Ti₂PtNiSi₄ (#6) (+0.8% biaxial strain in the (001) plane) was studied in PW91, where its electronic density of states near the Fermi level (within about 0.2 eV) equals 0.376 states/eV per atom.